DFT-r2SCAN run on CsIF2 (space group P6_3/mmc, no. 194) finished: ΔH_f = -2.07 eV/atom
GFN1-xTB (tight binding) run on zinc-blende AlAs (space group F-43m, no. 216), -1.5% biaxial strain in the (001) plane finished: strain energy = 2.475 meV/atom, average in-plane normal stress (+ tensile, − compressive) = -1.261 GPa